First-principles data

When CdAg₂GeS₂Te₂ (space group Fmm2) is calculated with PET-OMat-S (machine-learned potential), the bulk modulus is 44 GPa.
When ordered ErP₀.₂₅Sb₀.₇₅ (space group Cmmm) is calculated with PET-OMat-S (machine-learned potential), the bulk modulus is 66 GPa.
We ran DFT (PBEsol) on TiAl₂CaO₆ (space group R3̄) and found that its bulk modulus is 128 GPa.
When AlKGeO₄ (space group I4̄) is calculated with SevenNet-0+D3(BJ) (machine-learned potential), the bulk modulus is 51 GPa.
When Cd₂Sc (space group P6/mmm) is calculated with DFT (PBEsol), the bulk modulus is 73 GPa.
We ran PET-MAD-S 1.6 (machine-learned potential) on BaMgSF2 (space group P4mm) and found that its bulk modulus is 60 GPa.
We ran PET-OMat-S (machine-learned potential) on Ga₂AuBaSi (space group I4mm) and found that its bulk modulus is 54 GPa.
When LiZrIrNi (space group F-43m) is calculated with DFT (PBEsol), the bulk modulus is 150 GPa.
When Mg₄KSb₃ (space group R3̄m) is calculated with DFT (PBEsol), the bulk modulus is 29 GPa.
When Al₈RuFe₃ (space group Immm) is calculated with DFT (PBEsol) (remark: doubtful: it relaxed to a cell whose proportions differ from the given one's by over 8%), the bulk modulus is 162 GPa.
We ran DFT (PBEsol) on VTiCSi (space group P3̄m1) and found that its bulk modulus is 197 GPa.
When BaLuO6I (space group P312) is calculated with DFT (PBEsol), the bulk modulus is 80 GPa.
When LaHCl2 (space group R3m) is calculated with rVV10, the bulk modulus is 30 GPa.
We ran DFT (PBEsol) on Al₂PtSc₆ (space group P6̄2m) and found that its bulk modulus is 76 GPa.
When Al2CoRh3Ni2 (space group Fmmm) is calculated with r2SCAN meta-GGA (remark: doubtful), the bulk modulus is 209 GPa.
When ordered Zn₀.₅Cd₀.₅S₀.₂₅Se₀.₅Te₀.₂₅ (space group Amm2) is calculated with PET-OMat-S+D3(BJ) (machine-learned potential), the bulk modulus is 53 GPa.
We ran rVV10 on ordered GaI₀.₅Br₁.₅ (space group Cm) and found that its bulk modulus is 14 GPa.
When Cu₂Rh₂ScHfSi₄ (space group C222) is calculated with DFT (PBEsol), the bulk modulus is 170 GPa.
We ran rigid-ion Morse (force field) on ZrSrGe₂O₇ (space group C2) and found that its bulk modulus is 131 GPa.
When GaSb₃N₃As (space group P3m1) is calculated with PET-OMAD-S (machine-learned potential) (remark: doubtful: the cell is unstable against strain in DFT), the bulk modulus is 52 GPa.
We ran HSE06 hybrid DFT on KBaP (space group F-43m) and found that its bulk modulus is 27 GPa.
We ran HSE06 hybrid DFT on HgPb₃S₄ (space group P4/mmm) and found that its bulk modulus is 55 GPa.
When ordered LiI₀.₂₅Cl₀.₂₅Br₀.₅ (space group I4̄) is calculated with DFT (PBEsol), the bulk modulus is 21 GPa.
We ran PET-OMat-S (machine-learned potential) on AlZn₂CaSi (space group Imm2) and found that its bulk modulus is 64 GPa.
When ScY₂Li₃S₃Te₃ (space group P31m) is calculated with DFT (PBEsol), the bulk modulus is 42 GPa.
When AlPdMg₄ (space group I422) is calculated with PET-OMAD-S (machine-learned potential), the bulk modulus is 58 GPa.
We ran MACE-MPA-0 (machine-learned potential) on ScC₃O₆H₃ (space group R3m) and found that its bulk modulus is 63 GPa.
When PbAlSc₃ (space group Pm3̄m) is calculated with DFT (PBEsol), the bulk modulus is 50 GPa.
When YLaH₄ (space group P4/mmm) (1/1 superlattice) is calculated with DFT (PBEsol), the bulk modulus is 76 GPa.
We ran DFT (PBEsol) on AuLaNaSb (space group F4̄3m) and found that its bulk modulus is 54 GPa.
When AuCaAs (space group P6̄m2) is calculated with optPBE-vdW, the bulk modulus is 60 GPa.
When La₄AsTe₃ (space group Cmmm) is calculated with DFT (PBEsol), the bulk modulus is 64 GPa.